We ran r2SCAN meta-GGA on cubic Sc3InO [Pm-3m] and found that its modulus of elasticity in shear is 68 GPa and its modulus of elasticity is 168 GPa.
When ZrPd2Cu [I4/mmm] is calculated with r2SCAN meta-GGA, the calculated density is 9.85 g/cm^3, the decomposition energy (negative if stable) is 24 meV/atom, the E_coh is 5.06 eV atom⁻¹ and the electronic DOS g(EF) is 0.39 per eV per atom.
When Ta2GaC MAX phase [P63/mmc] is calculated with r2SCAN, intrinsic part, bands filled at 300 K, the SHC for spin along the spin-current direction (r2SCAN) is 63 ħ/e S/cm and the spin Hall conductivity σSH from the r2SCAN meta-GGA is -290 ħ/e S/cm.
We ran r2SCAN with the gap of HSE06, with independent particles on scheelite SrWO4 [I41/a] and found that its largest principal value of the long-wavelength refractive index n∞ is 1.92 and its WDD single-effective-oscillator energy Eo is 10.0 eV.
When orthorhombic BaCl2 [Pnma] is calculated with HSE06 hybrid DFT, the highest Γ-point phonon frequency without LO–TO splitting (HSE06) is 199 cm^-1, the dS/dΩ of the strongest Raman line with ω > 50 cm⁻¹ (HSE06) is 24.0 10⁻⁹ per cm and steradian, the sum of HSE06 scattering efficiencies of all Raman peaks above 50 cm⁻¹ excluding longitudinal optical phonons is 145.4 10⁻⁹ per cm and steradian and the fraction of the total integrated Raman intensity in the strongest peak (HSE06) is 16 %.
We ran HSE06 with spin-orbit coupling on kesterite Cu2ZnSiTe4 and found that its valley splitting Δv of the valence band edge at the HSE06 level is 0.000 meV and its direct–fundamental bandgap difference ΔEg in HSE06 with SOC is 0.20 eV.
We ran r2SCAN meta-GGA on the (120) surface plane of orthorhombic Cu2CdGeTe2S2 [Pmn21] and found that its surface energy σ is 0.22 J/m2.
When the (010) surface plane of monoclinic Ag5Ga [C2/m] is calculated with r2SCAN meta-GGA, the surface energy σ is 1.00 J/m2.
When the (101) surface of Sr2CuMnO3S [P4/nmm] is calculated with r2SCAN meta-GGA, the vacuum work function is 3.80 eV.
We ran r2SCAN meta-GGA on ScMo2 [Fd-3m] and found that its enthalpy of formation is 0.02 eV atom⁻¹.
When rhombohedral Zr2PTe [R3m] is calculated with r2SCAN, from the Fermi surface, the average plasma frequency ωp is 4.53 eV.
When monoclinic Mn2VO5 [C2/c] is calculated with r2SCAN+U, the bulk elastic modulus is 113 GPa.
We ran HSE06 hybrid DFT on HgCd4Te5 [I-4] and found that its atomic volume is 35.3 Å^3/atom.
When monoclinic Zr4CN3 [C2/m] is calculated with phonons alone in r2SCAN, at 300 K, the mean free path of conduction electrons at 300 K with the r2SCAN meta-GGA is 6.5 nm.
We ran Boltzmann transport at a constant relaxation time (r2SCAN's bands fitted to HSE06's, with spin-orbit coupling) on rhombohedral ordered Hg0.2Cd0.8S [R3m] and found that its best-to-worst-axis S²σ ratio at 600 K, at the electron concentration that maximises the best-axis S²σ is 1.4, its peak σS² along the most favourable axis relative to σS² along the least favourable axis at equal p-type doping (600 K) is 3.1 and its Nv*K* at 600 K for a hole density of 10²¹ cm⁻³ is 0.9.
We ran r2SCAN meta-GGA on the (311) surface plane of monoclinic Sc5O7 [C2/m] and found that its surface energy σ is 1.06 J/m2.
We ran r2SCAN meta-GGA on V2WO6 [P42/mnm] and found that its bulk elastic modulus is 223 GPa.
When orthorhombic Sc2CuSe [Cmcm] is calculated with r2SCAN meta-GGA, the calculated band-gap energy is 0.00 eV.
We ran r2SCAN+rVV10 on tetragonal In2GaSn [P4/mmm] and found that its atomic volume is 24.2 Å^3/atom.
We ran Boltzmann equation in the hybrid HSE06 on triclinic SrI4 [P-1] and found that its relative coherence contribution to the lattice thermal conductivity at 300 K (BTE, HSE06) is 27.99 %, its max/min LTC anisotropy at 300 K (DFT-HSE06 + BTE) is 2.70, its smallest eigenvalue of κ_lat (HSE06, phonon BTE, T = 300 K) is 0.19 W/m-K, its HSE06-BTE average phonon linewidth normalized by frequency at 300 K is 6.71 % and its directionally averaged HSE06 κL at 300 K is 0.334 W/m-K.
When Hf2InC MAX phase is calculated with r2SCAN meta-GGA, the ρph(300 K) along the best-conducting direction (r2SCAN) is 9.14 μΩ-cm, the maximum-to-minimum directional resistivity ratio from the r²SCAN functional is 4.99, the electrical resistivity due to phonon scattering at 77 K, calculated with Ziman's formula and the r2SCAN functional is 1.91 μΩ-cm, the r2SCAN phonon-limited TCR at 300 K is 0.385 % per K, the Drude relaxation time at 300 K (r2SCAN) is 22.3 fs and the r2SCAN plasma frequency is 4.19 eV.
We ran HSE06 hybrid DFT on sulvanite Cu3TaTe4 and found that its enthalpy of formation is -0.40 eV atom⁻¹.
We ran r2SCAN, from the elastic constants on monoclinic HfNF [P21/c] and found that its longitudinal sound velocity vl (polycrystalline average) is 5.02 km s⁻¹, its polycrystalline transverse sound velocity is 2.55 km s⁻¹ and its Debye temperature (TD) derived from the elastic tensor is 353 K.
When the (01-15) surface plane of rhombohedral Li2AgGa2 [R-3m] is calculated with r2SCAN meta-GGA, the vacuum work function is 4.01 eV.
When tetragonal Li2ZnSnSe4 [I-4] (temperature: 300, mass of: Li, mass: 63.5) is calculated with Boltzmann equation in r2SCAN+rVV10, with Li's mass set to 63.5, the average lattice thermal conductivity at 300 K (BTE, r2SCAN) with the atomic mass of one element changed is 4.22 W/m-K, the phonon thermal conductivity κph in the highest-κ direction at 300 K, from the Boltzmann equation with r2SCAN and a modified mass for one element is 5.01 W/m-K, the minimum over directions of the lattice thermal conductivity κl at 300 K from r2SCAN Boltzmann transport with mass substitution on one element is 3.83 W/m-K, the κL,max/κL,min at 300 K (r²SCAN, BTE, mass of one element modified) is 1.31, the κ_lat (avg., isotopically pure, 300 K, r2SCAN-BTE, mass of one element modified) is 4.32 W/m-K and the mean relative phonon linewidth at 300 K (BTE, r2SCAN, one element's mass changed) is 1.54 %.
We ran r2SCAN+rVV10 on trigonal Li2Ca3Zn2P4 [P-3m1] and found that its bulk elastic modulus is 64 GPa.
We ran strained cells' levels (r2SCAN, without spin-orbit coupling) on tetradymite-type Sb2Te2S [R-3m] (temperature: 600, bands: hse06, carriers: electrons, doping: 19) and found that its CBM deformation potential E_def is 5.1 eV.
Experiment gives Li2TiO3 (C2/c) a density of 3.46 g/cm³. We ran HSE06 hybrid DFT on Li2TiO3 [C2/m] and found that its calculated Eg^dir is 4.88 eV, its calculated density is 3.46 g/cm^3 and its decomposition energy (negative if stable) is -49 meV/atom.
When tetragonal SrCu2S2 [I41/amd] is calculated with r2SCAN meta-GGA, the magnetization M is 0.00 μB per atom.
We ran r2SCAN meta-GGA on hexagonal Ti5Si3C [P63/mcm] and found that its calculated density is 4.50 g/cm^3, its decomposition energy (negative if stable) is -9 meV/atom, its E_coh is 5.88 eV atom⁻¹ and its electronic DOS g(EF) is 0.57 per eV per atom.
When Tl3GeTe3 [P-1] is calculated with r2SCAN meta-GGA, the modulus of elasticity in shear is 6 GPa and the modulus of elasticity is 16 GPa.
When the (10-1) surface plane of monoclinic MnPdO4 [P21/c] is calculated with r2SCAN meta-GGA, the surface energy σ is 1.47 J/m2.